DFT results

cubic calcium difluoride, Zr_Ca by DD-RSH-CAM => distance between Zr and its nearest neighbor F in the +2 charge state 2.11 Å, zirconium displacement from the lattice site in the +2 charge state 0.00 Å, distance between Zr and its nearest neighbor F in the +1 charge state 2.21 Å, zirconium displacement from the lattice site in the +1 charge state 0.00 Å
alpha-aluminum trifluoride (space group #167), Zr_Al by DD-RSH-CAM => distance between Zr and its nearest neighbor F in the -2 charge state 2.01 Å, zirconium displacement from the lattice site in the -2 charge state 0.61 Å, distance between Zr and its nearest neighbor F in the -3 charge state 2.00 Å, zirconium displacement from the lattice site in the -3 charge state 0.68 Å